When chromium substituting for indium in AsIn is calculated with r2SCAN+rVV10, against HSE06's band edges, the EC − ED is 0.27 eV and the depth ΔE of the deepest defect level from the closer of Ec and Ev is 0.16 eV.

We ran DFT (r2SCAN) on Mn2O6Pm (P-31m) and found that its rigidity modulus is 56 GPa and its Young's modulus of elasticity is 150 GPa.

When InSm2Te (R-3m) is calculated with r2SCAN+rVV10, the rigidity modulus is 27 GPa and the Young's modulus of elasticity is 71 GPa.

We ran a hydrogen-like model (on r2SCAN's band mass) on hafnium substituting for yttrium in Ba2O5Y2 (C2/m) (remark: a hydrogen-like estimate) and found that its EC − ED (HSE06) is 0.04 eV and its min(ET − EV, EC − ET) for the deepest defect level in HSE06 is 0.04 eV.

When Cd4MnTe5 (I-4) is calculated with r2SCAN+rVV10, the calculated density is 5.59 g/cm^3, the ΔE vs. competing phases is 7 meV atom⁻¹ and the cohesive energy Ec is 2.63 eV/atom.

When MgMnTe2 (P-4m2) is calculated with r2SCAN+U, the maximum local moment m_max is 4.53 μB, the volume magnetization μ0M is 0.00 T and the magnetic energy difference ΔE = E_other − EFM (lowest-energy other order) is -23 meV per magnetic atom.

We ran DFT (r2SCAN) on Bi15Sc16WO48 (R3) and found that its E_f is -2.5 eV/atom.

We ran r2SCAN+U on CdCo4Mg3O32P8Sr4 (P1) and found that its net magnetization is 0.0 Bohr magnetons per atom.

When Ba8O32Sr7Zr (P1) is calculated with DFT (r2SCAN), the incompressibility is 73 GPa.

When AlSe (P63/mmc) is calculated with hybrid DFT (HSE06), the calculated band gap is 1.8 eV.

We ran r2SCAN+rVV10 on Al8CoIn3Sb12 (P1) and found that its incompressibility is 54 GPa.

We ran r2SCAN+rVV10 on CrGeTe3 (R-3) and found that its exfoliation energy per unit area is 18.3 meV/Å^2 and its exfoliation energy E_exf (dispersion term omitted) is 3.9 meV/Å^2.